Computed values

At the PBEsol level, the band of the Si-N stretch of NH2 bonded to Hf and Si (mixed with the Si-N stretch of NH bonded to Hf and Si; symmetric Si-N stretch of N bonded to Hf and two Si; the higher in wavenumber of 2 such; 2 modes per cell) at the reacting site after the step N-H* + N-HfCl3* → (N)2HfCl2* + HCl (earlier: HfCl4 binds at N-H and loses Cl as HCl) on β-Si₃N₄(0001) with 6.0 NH₂/nm² and 6.0 NH/nm² (1.5 nm² supercell) (remark: such values missed their lab check in r2SCAN+rVV10; another conformer than in r2SCAN+rVV10; the product may have lower forms) shows a harmonic wavenumber (intensity-weighted mean) of 798 cm-1.